* ordered CuBS0.5Te0.5Se [C2, #5]: r2SCAN static dielectric constant κ 10.3
* Ba2MgCd3Ge4 [C222], -1% biaxial strain in the (001) plane: PET-OMAD-S (machine-learned potential) (remark: without LO-TO splitting) maximum zone-center phonon frequency (no LO-TO splitting) 240 cm⁻¹
* Cd2GeSe4 [I-42m, #121]: r2SCAN formation energy per atom -0.57 eV/atom
* Ga2Ni3Mn [P-3m1, #164], -0.75% biaxial strain parallel to (0001): PBEsol+SOC average DOS within approximately ±0.2 eV of the Fermi level 0.602 states/eV per atom, maximum atom-resolved spin moment 3.308 μB, maximum magnitude of the site-projected orbital moment 0.015 μB
* Al4Zn3Sr [P4/mmm, #123]: r2SCAN calculated density 4.240 g cm⁻³, average nearest-neighbor distance 2.653 angstrom, lattice parameter a 4.283 angstrom, c lattice constant 8.364 angstrom, mean bond length between the Sr site and its 16 nearest neighbours 3.372 angstrom
* ordered Cd0.25Zn0.75S0.5Se0.5 [P3m1, #156]: PBEsol (remark: doubtful) static dielectric constant κ 9.9
* Cd5Mg [P-62m, #189]: LDA calculated electronic band gap 0.00 eV
* AlRu2Nb [Fm-3m, #225], +1% biaxial strain parallel to (001): rev-vdW-DF2 (remark: without LO-TO splitting) maximum zone-center phonon frequency (no LO-TO splitting) 300 cm⁻¹
* Al2Pd [Fm-3m, #225]: PBEsol C44 40.51 GPa, Poisson's ratio (Hill) 0.361, longitudinal wave velocity of the polycrystalline aggregate 5.686 km s⁻¹, isotropic aggregate VS 2.652 km s⁻¹, ΘD (elastic) 345.7 K
* Ga3La2Eu [P4/mmm, #123]: HSE06 magnetization M 1.20 μ_B/atom
* CoTi4P [I422, #97]: HSE06 average DOS within approximately ±0.2 eV of the Fermi level 0.654 states/eV per atom
* Al2SnO5 [Cmcm]: PBEsol formation energy per atom -2.50 eV/atom